{"compound": "Sr4OCl6", "space_group": "P63mc", "system": "(11-20) surface, ending in Cl (out of SrCl2) over SrCl (out of SrCl2) and Sr2OCl2", "method": "r²SCAN+rVV10", "mean in-plane tensile surface stress [N/m]": 0.1}
{"compound": "Sr3Cd8Ge4", "space_group": "I4/mmm", "system": "(116) surface, CdGe2 termination above Sr3Cd6", "method": "r²SCAN", "mean in-plane tensile surface stress [N/m]": 1.1}
{"compound": "U4Al7Si5", "space_group": "I4/mmm", "system": "(112) surface, U4Al7Si5 termination above U4Al7Si5", "method": "r²SCAN", "mean in-plane tensile surface stress [N/m]": -0.5}
{"compound": "CuBe2GaS4", "space_group": "I-42m", "system": "(101) surface, half a layer of Cu termination above S", "method": "r²SCAN", "mean in-plane tensile surface stress [N/m]": -0.2}
{"compound": "PuWC2", "space_group": "Pnma", "system": "(101) surface, ending in Pu over C", "method": "r²SCAN", "mean in-plane tensile surface stress [N/m]": -2.8}
{"compound": "MnPd3Pt2", "space_group": "Cmmm", "system": "(010) surface, PdPt termination above MnPd", "method": "r²SCAN", "mean in-plane tensile surface stress [N/m]": 2.5}
{"compound": "LiLa4CuO8", "space_group": "Cmmm", "system": "(110) surface, half a layer of Li termination above La", "method": "r²SCAN", "mean in-plane tensile surface stress [N/m]": 0.4}
{"compound": "Zr5Mo", "space_group": "C2/m", "system": "(20-1) surface, half a layer of Zr termination above Zr and Zr", "method": "r²SCAN", "mean in-plane tensile surface stress [N/m]": 1.3}
{"compound": "YRhIr", "space_group": "Imma", "system": "(011) surface, ending in half a plane of Rh over Y", "method": "r²SCAN", "mean in-plane tensile surface stress [N/m]": 3.2}
{"compound": "SrNiIn4", "space_group": "Cmcm", "system": "(010) surface, half a layer of In termination above In", "method": "r²SCAN", "mean in-plane tensile surface stress [N/m]": 0.3}
{"compound": "SrCu2(SeO3)2Cl2", "space_group": "P2_1", "system": "(001) surface, Cu termination above SeO2Cl", "method": "r²SCAN", "mean in-plane tensile surface stress [N/m]": -0.4}
{"compound": "Ti4TaN4", "space_group": "I4/m", "system": "(101) surface, Ti termination above N and Ti", "method": "r²SCAN", "mean in-plane tensile surface stress [N/m]": -0.1}
{"compound": "ScC", "space_group": "Pnma", "system": "(100) surface, ending in Sc over Sc and 4 C", "method": "r²SCAN", "mean in-plane tensile surface stress [N/m]": 2.3}
{"compound": "Li3LaAs2", "space_group": "P-3m1", "system": "(01-11) surface, half a layer of Li termination above Li and As", "method": "r²SCAN", "mean in-plane tensile surface stress [N/m]": 0.6}
{"compound": "Au3In", "space_group": "Pmmn", "system": "(001) surface, ending in AuIn over 2 Au", "method": "r²SCAN", "mean in-plane tensile surface stress [N/m]": 2.4}
{"compound": "Fe5Co", "space_group": "P-3m1", "system": "(11-20) surface, Fe5Co termination above Fe5Co", "method": "r²SCAN", "mean in-plane tensile surface stress [N/m]": 2.0}
{"compound": "L21 Co2NbSn", "system": "(100) surface, half a layer of Co termination above NbSn", "method": "r²SCAN", "mean in-plane tensile surface stress [N/m]": 1.9}
{"compound": "Sc6Sb5Se", "space_group": "C2/m", "system": "(010) surface, Sc2Sb2 termination above Sc2SbSe", "method": "r²SCAN", "mean in-plane tensile surface stress [N/m]": 1.4}
{"compound": "FeVO4", "space_group": "Cmcm", "system": "(001) surface, ending in half a plane of Fe over O", "method": "r²SCAN+U", "mean in-plane tensile surface stress [N/m]": 0.0}
{"compound": "CdIn4As4Se", "space_group": "R3m", "system": "(11-20) surface, CdIn4As4Se termination above CdIn4As4Se", "method": "r²SCAN+rVV10", "mean in-plane tensile surface stress [N/m]": 0.5}
{"compound": "NiCoAsO6", "space_group": "P-31c", "system": "(2-1-12) surface, half a layer of NiO2 termination above 2 O", "method": "r²SCAN", "mean in-plane tensile surface stress [N/m]": 0.4}
{"compound": "orthorhombic FeSi2", "system": "(110) surface, Si termination above Si and Si", "method": "r²SCAN", "mean in-plane tensile surface stress [N/m]": 1.1}
{"compound": "RbUO3Cl", "space_group": "P2_1/m", "system": "(001) surface, Cl termination above RbO", "method": "r²SCAN", "mean in-plane tensile surface stress [N/m]": 0.4}
{"compound": "melilite-type Na2ZnV2O7", "system": "(100) surface, NaO termination above VO", "method": "r²SCAN", "mean in-plane tensile surface stress [N/m]": 0.2}